Calculated properties

KNbH3 [Pm-3m, no. 221] (-2% biaxial strain in the (111) plane) was studied in GGA-PBE, where its strain-induced change in total energy equals 4.653 meV atom⁻¹ and its direction-averaged in-plane stress σip (positive for tension) equals -2.872 GPa. Within GGA-PBE, Ti8Al4CN3 [P2/m, no. 10] (+1% biaxial strain in the (001) plane) is found to have a strain-induced change in total energy of 2.524 meV atom⁻¹ and a direction-averaged in-plane stress σip (positive for tension) of 3.111 GPa. InTaO4 (indium orthotantalate) [Cmmm, no. 65] (-1% biaxial strain in the (100) plane) was studied in PET-MAD-S 1.6 (machine-learned potential), where its strain-induced change in total energy equals 3.524 meV atom⁻¹ and its direction-averaged in-plane stress σip (positive for tension) equals -4.761 GPa. Within MACE-MPA-0+D3(BJ) (machine-learned potential), cubic CsO4Cl (+1% uniaxial strain along [110], other dimensions held) is found to have a strain-induced change in total energy of 0.143 meV atom⁻¹ and a σ_uniaxial (tensile > 0) of 0.220 GPa. Within PET-MAD-S 1.6 (machine-learned potential), a freestanding sheet of GaSBr (+1% biaxial strain in its plane) is found to have a strain-induced change in total energy of 1.684 meV atom⁻¹ and a mean normal membrane stress (tension positive) of 0.906 N/m. FeSi-type osmium monosilicide [P213, no. 198] (+2% biaxial strain in the (111) plane, other dimensions held) was studied in GGA-PBEsol, where its strain-induced change in total energy equals 17.41 meV atom⁻¹ and its direction-averaged in-plane stress σip (positive for tension) equals 10.27 GPa. Within PET-MAD-S 1.6+D3(BJ) (machine-learned potential), beta-gallium monoselenide [P63/mmc, no. 194] (+2.4% biaxial strain in the (0001) plane, other dimensions held) is found to have a strain-induced change in total energy of 10.37 meV atom⁻¹ and a direction-averaged in-plane stress σip (positive for tension) of 2.676 GPa. RuCo6Ni [Pm, no. 6] (-2.25% uniaxial strain along [001]) was studied in GGA-PBEsol (remark: doubtful), where its strain-induced change in total energy equals 6.932 meV atom⁻¹.